- reaction Ru(C6H6)(chd)* → Ru(cyclo[CH2CHCHCHCHCH])(C6H6)* + H* on Ru(0001) precovered with 7.5 H per nm², 1.59 nm² cell, chd: 1,3-cyclohexadiene: harmonic transition-state theory on rev-vdW-DF2 (remark: this method missed its lab check on clean surfaces' barriers; any barrier to entering the layer is left out; may be too fast, as any rise to the separated fragments isn't counted) log10 of the reaction probability per collision from the gas (300 °C, if the layer doesn't block it) -0.7
- elementary step MoF6* → MoF5* + F* on H-covered Mo(321) with 10.8 preadsorbed H atoms per nm², A = 1.11 nm²: harmonic transition-state theory on optB88-vdW//rev-vdW-DF2 (remark: the same calculation in rev-vdW-DF2 missed its lab check on clean surfaces' barriers; may be too fast, as any rise to the separated fragments isn't counted; further bonds break past the saddle) log10 of the reaction probability per collision from the gas (300 °C, if the layer doesn't block it) 0.0
- Rh(CH2CHCH2)3(a) → Rh(CH2CHCH2)2(a) + CH2CHCH2(a) on oxygen-precovered rhodium (111) at 5.1 O nm⁻², A = 1.57 nm²: harmonic transition-state theory on r²SCAN+rVV10//rev-vdW-DF2 (remark: the same calculation in rev-vdW-DF2 missed its lab check on clean surfaces' barriers; any barrier to entering the layer is left out; only an estimate, as no saddle converged; the slab's lower magnetic state isn't used; may be too fast, as any rise to the separated fragments isn't counted) log10 of the reaction probability per collision from the gas (300 °C, if the layer doesn't block it) 0.0
- dissociation of adsorbed SiH3Cl into adsorbed SiH3 and Cl on O-covered, Si-terminated tetragonal MoSi2(112) (12.1 O nm⁻²), A = 1.24 nm²: harmonic transition-state theory on rev-vdW-DF2 (remark: this method missed its lab check on clean surfaces' barriers; the layer has a lower arrangement that the search missed; the surface itself rearranges; may include a further rebuilding of the surface) log10 of the reaction probability per collision from the gas (300 °C, if the layer doesn't block it) -9.7
- the reaction Cu(iPr-amd)* → Cu(CH3CH(CH2)NC(CH3)NCH(CH3)CH3)* + H* on Al-terminated θ-CuAl2(001) precovered with 3.8 CH3 per nm², 1.83 nm² cell, iPr-amd: N,N'-diisopropylacetamidinate: harmonic transition-state theory on rev-vdW-DF2 (remark: this method missed its lab check on clean surfaces' barriers; the surface itself rearranges; the search may have missed a lower arrangement of the layer; may be too fast, as any rise to the separated fragments isn't counted) log10 of the reaction probability per collision from the gas (300 °C, if the layer doesn't block it) 0.0
- reaction AlH2(Me-amd)* → AlH(Me-amd)* + H* on Ir(111), Me-amd: N,N'-dimethylacetamidinate: harmonic transition-state theory on rev-vdW-DF2 (remark: this method missed its lab check on barriers) log10 of the reaction probability per collision from the gas (300 °C) 0.0